Simulation summary

Sc2RhGa in P4/mmm, (102) surface by r²SCAN+rVV10 => E_vac − EF 3.9 eV